Calculated properties

When TiW3 (114) (Immm) is calculated with r2SCAN, the surface energy is 3.40 J/m2.